First-principles data

formula, system, functional, remark, result
Si_3≡C• defect near the interface of SiO₂ on the polar faces of 4H-SiC, "0.8 Å into the 4H-SiC from interface 2, the C face, (000-1), of 4H-SiC against SiO2, total charge 0, reaction: C• + HF → C-F + H", LC-ωPBE, one path at one site in one model; not checked against measurements, energy of the initial state relative to the neutral dangling bond alone and HF in the gas 0.27 eV; energy of the transition state relative to the neutral dangling bond alone and HF in the gas 3.34 eV; energy of the final state relative to the neutral dangling bond alone and HF in the gas 2.15 eV; reaction energy from separated reactants to separated products 2.08 eV
an As dangling bond (backed by two Ga) near the interface of Al2O3 on As-terminated GaAs(001), "0.7 Å into the GaAs from interface 1, the upper As-terminated (001) face of GaAs against Al2O3, total charge 0, reaction: among the atoms of As• + HF, a step that breaks As-As, O-Al and F-H and forms As-H, As-As and Al-F", HSE06, one path at one site in one model; an end point may not be fully relaxed; may include a change elsewhere in the stack; not checked against measurements, energy of the initial state relative to the neutral dangling bond alone and HF in the gas -0.05 eV; reaction energy from separated reactants to separated products 0.34 eV